First-principles data

* ordered Mg0.5Zn0.5Rh2Ga in P4/mmm, No. 123, cobalt on the zinc site (CoZn), substituted fraction x = 1/4: r²SCAN+rVV10 (remark: doubtful: it includes the strain energy of another functional's geometry) ΔE_sub 1.1 eV
* ordered In0.6Al0.4P in C2/m, No. 12, silicon on the aluminum site (SiAl), substituted fraction x = 1/6: HSE06 hybrid DFT (remark: doubtful: it includes the strain energy of another functional's geometry) ΔE_sub 0.3 eV
* KBi2NbO6 in C2/c, Rb substituting for K, 1 in 4: PET-OMat-S+D3(BJ) (machine-learned potential) ΔE_sub 0.2 eV
* TiW in I4/mmm, No. 139, tantalum on the titanium site (TaTi) (14-fold site), substituted fraction x = 1/16: PET-MAD-S 1.6 (machine-learned potential) ΔE_sub 0.0 eV
* ordered In0.75Ga0.25P in P-4m2, No. 115, germanium on the gallium site (GeGa), substituted fraction x = 1/4: DFT-LDA (remark: doubtful: it includes the strain energy of another functional's geometry) ΔE_sub 1.2 eV
* Ba2Ag4Bi3Sb in C222, No. 21, germanium on the bismuth site (GeBi) (5-fold site), substituted fraction x = 1/9: PET-OMat-S (machine-learned potential) ΔE_sub 0.1 eV
* TaNb in Fd-3m, Hf substituting for Nb, 1 in 16: SevenNet-0 (machine-learned potential) ΔE_sub 0.3 eV
* NaHgPO4 in Cmcm, No. 63, germanium on the phosphorus site (GeP), substituted fraction x = 1/4: DFT-LDA (remark: doubtful: it includes the strain energy of another functional's geometry) ΔE_sub 5.2 eV
* D022 vanadium trialuminide in I4/mmm, No. 139, platinum on the aluminum site (Pt_Al) (site 1 of 2), substituted fraction x = 1/27: rSCAN (remark: doubtful: it includes the strain energy of another functional's geometry) ΔE_sub 0.0 eV
* AgInSe2 (silver indium diselenide) in R-3m, No. 166, cobalt on the silver site (CoAg), substituted fraction x = 1/7: HSE06 hybrid DFT (remark: doubtful: it includes the strain energy of another functional's geometry) ΔE_sub 1.2 eV
* SrCuAl2 in R-3m, No. 166, calcium on the strontium site (CaSr), substituted fraction x = 1/8: r2SCAN meta-GGA ΔE_sub 0.1 eV
* Ca2MgCu3As4 in P-4m2, No. 115, nickel on the copper site (NiCu) (4-fold site), substituted fraction x = 1/12: r2SCAN meta-GGA ΔE_sub 0.3 eV